DFT results

Compound, Theory, Result
"type-A NiSi₂/Si interface with Ir first, 1/3 ML Al in plane 0 and a doping concentration of 3 × 10²⁰ cm⁻³", VASP (PBE), Fermi level's depth in the slab's own bands 0.013 eV; log10 of the n-type contact resistivity -9.41 Ω cm²; log10 of the p-type contact resistivity -8.37 Ω cm²
Lu₃Si₅-contacted silicon at a doping level of 3×10²⁰/cm³, PBEsol, Fermi level's depth in the slab's own bands 0.017 eV
"CoSi₂–Si junction (type B, boron fraction 1/3 in atomic layer 1, doping density N = 3 × 10²⁰ cm⁻³)", our DFT code (r2SCAN), Fermi level's depth in the slab's own bands 0.00 eV; log10 of the n-type contact resistivity -8.35 Ω cm²; log10 of the p-type contact resistivity -9.16 Ω cm²